Simulation summary

Ti5TaSb2 (P-4m2); mBEEF; density of electronic states g(E) within roughly 0.2 eV on either side of the Fermi level: 1.478 states/eV per atom
HgGaBr (P3m1), on the lattice of HgGaCl; TM; density of electronic states g(E) within roughly 0.2 eV on either side of the Fermi level: 0.042 states/eV per atom